Calculated properties

The (001) surface of Sr3In2O5Br2 in I4/mmm was studied in r2SCAN+rVV10, where its semilocal ionisation energy equals 6.11 eV and its semilocal electron affinity equals 3.68 eV.
Within r2SCAN+rVV10, the (1 0 0) PbHfSi2O8 surface in #51 is found to have a semilocal ionisation energy of 8.23 eV and a semilocal electron affinity of 6.27 eV.
the (1 0 0) germanium monoxide surface in #14 was studied in r2SCAN+rVV10, where its semilocal ionisation energy equals 5.34 eV and its semilocal electron affinity equals 3.31 eV.
Within r2SCAN+rVV10, the (0 1 0) TaNbO5 surface in #8 is found to have a semilocal ionisation energy of 6.97 eV and a semilocal electron affinity of 4.33 eV.
Within r2SCAN+rVV10, the (1 1 1) mercury(II) molybdate surface in #15 is found to have a semilocal ionisation energy of 7.57 eV and a semilocal electron affinity of 5.06 eV.
The (0001) surface of BeGaAsI in P-3m1 was studied in r2SCAN+rVV10, where its semilocal ionisation energy equals 3.14 eV and its semilocal electron affinity equals 2.28 eV.
the (1 0 0) KGaGeTe4 surface in #82 (against: TiO2) was studied in r2SCAN meta-GGA, where its semilocal ionisation energy equals 5.80 eV and its semilocal electron affinity equals 4.34 eV.
Within r2SCAN+rVV10, the (0001) CaTiBr6 surface in #146 is found to have a semilocal ionisation energy of 7.28 eV and a semilocal electron affinity of 5.52 eV.
Within r2SCAN meta-GGA, the (100) surface of SrCdSnS4 in I-4 is found to have a semilocal ionisation energy of 6.57 eV and a semilocal electron affinity of 4.48 eV.
the (10-14) CdCl2-type magnesium chloride surface was studied in r2SCAN+rVV10, where its semilocal ionisation energy equals 7.97 eV and its semilocal electron affinity equals 1.62 eV.
Within r2SCAN+rVV10, the (1 1 0) Tl3IBr2 surface in #123 is found to have a semilocal ionisation energy of 5.72 eV and a semilocal electron affinity of 3.60 eV.
the (2 1 1) cadmium pyroantimonate surface in #227 was studied in r2SCAN+rVV10, where its semilocal ionisation energy equals 7.15 eV and its semilocal electron affinity equals 5.79 eV.
The (0001) surface of CdCl2 in R-3m was studied in r2SCAN+rVV10, where its semilocal ionisation energy equals 8.26 eV and its semilocal electron affinity equals 4.15 eV.
Within r2SCAN+rVV10, the (0001) surface of ScOI in R-3m is found to have a semilocal ionisation energy of 5.26 eV and a semilocal electron affinity of 3.85 eV.
The (100) surface of TlPb2O2Br in P21/m was studied in r2SCAN+rVV10, where its semilocal ionisation energy equals 4.63 eV and its semilocal electron affinity equals 2.88 eV.
the (0001) cadmium bromide surface in #164 was studied in r2SCAN+rVV10, where its semilocal ionisation energy equals 7.55 eV and its semilocal electron affinity equals 4.10 eV.
The (100) surface of LaOI in P4/nmm (atoms: as cut) was studied in r2SCAN+rVV10, where its semilocal ionisation energy equals 4.92 eV and its semilocal electron affinity equals 1.32 eV.
The (010) surface of Cu3TaTe2Se2 in Cmm2 was studied in r2SCAN+rVV10, where its semilocal ionisation energy equals 4.57 eV and its semilocal electron affinity equals 3.24 eV.
The (010) surface of TaOCl2 in P2/m (atoms: as cut) was studied in r2SCAN+rVV10, where its semilocal ionisation energy equals 7.05 eV and its semilocal electron affinity equals 5.97 eV.
Within r2SCAN+rVV10, the (0 1 0) tungsten difluoride dioxide surface in #42 is found to have a semilocal ionisation energy of 9.08 eV and a semilocal electron affinity of 5.66 eV.
Within r2SCAN+rVV10, the (0 0 1) W2Se2IBr surface in #115 is found to have a semilocal ionisation energy of 4.71 eV and a semilocal electron affinity of 3.43 eV.
Within r2SCAN+rVV10, the (0 0 1) Hg2TiO4 surface in #70 is found to have a semilocal ionisation energy of 6.84 eV and a semilocal electron affinity of 4.57 eV.
the (11-20) SrInIO6 surface in #149 was studied in r2SCAN+rVV10, where its semilocal ionisation energy equals 7.87 eV and its semilocal electron affinity equals 4.74 eV.
Within r2SCAN+rVV10, the (0 0 1) germanium disulfide surface in #137 is found to have a semilocal ionisation energy of 5.96 eV and a semilocal electron affinity of 4.45 eV.
Within r2SCAN+rVV10, the (1 0 0) defect chalcopyrite cadmium gallium selenide surface in #82 is found to have a semilocal ionisation energy of 6.71 eV and a semilocal electron affinity of 4.68 eV.
Within r2SCAN+rVV10, the (01-12) Sc4O4SeS surface in #164 is found to have a semilocal ionisation energy of 4.92 eV and a semilocal electron affinity of 3.50 eV.
The (0001) surface of ZnGeP2S6 in P-31c was studied in r2SCAN meta-GGA, where its semilocal ionisation energy equals 5.81 eV and its semilocal electron affinity equals 3.76 eV.
Within r2SCAN+rVV10, the (116) surface of TlCuI2 in I-4m2 is found to have a semilocal ionisation energy of 5.16 eV and a semilocal electron affinity of 3.61 eV.
The (010) surface of Bi5SbO8(PO4)2 in P2 was studied in r2SCAN+rVV10, where its semilocal ionisation energy equals 7.38 eV and its semilocal electron affinity equals 5.82 eV.
The (1 1 0) face of CrUO5(SeO4) in #2 was studied in r2SCAN+rVV10, where its semilocal ionisation energy equals 8.66 eV and its semilocal electron affinity equals 6.45 eV.
the (0 0 1) defect stannite mercury thiogallate surface was studied in r2SCAN+rVV10, where its semilocal ionisation energy equals 5.76 eV and its semilocal electron affinity equals 3.83 eV.
Within r2SCAN+rVV10, the (1 0 0) UTiO5 surface in #15 is found to have a semilocal ionisation energy of 8.45 eV and a semilocal electron affinity of 6.31 eV.